Crystal, Space group, Case, Method, Remark, Ag self-force constant along the softest principal axis [eV/Å²], Intermediate principal value of the onsite force-constant tensor Φ_ii of the silver atom [eV/Å²], Largest eigenvalue of the on-site force-constant matrix of Ag [eV/Å²]
diamond cubic Si, Fd-3m, "Ag on Si's site, charge +1", DFT (PBEsol), "rough, as its electronic state depends on the k-points; the force constants are rough; sensitive to a small gap between the defect's levels", 5.7, 6.3, 10.4